When NaMnO2 (#15) is calculated with r2SCAN, the max. AM spin splitting is 0.27 eV, the mean altermagnetic band splitting is 0.104 eV and the energy of the lowest non-altermagnetic order relative to the lowest altermagnetic order is 0.1 meV per magnetic atom. We ran r2SCAN on Lu2CuRuO6 (#14) and found that its max. AM spin splitting is 0.27 eV, its mean altermagnetic band splitting is 0.056 eV and its energy of the lowest non-altermagnetic order relative to the lowest altermagnetic order is 5.7 meV per magnetic atom.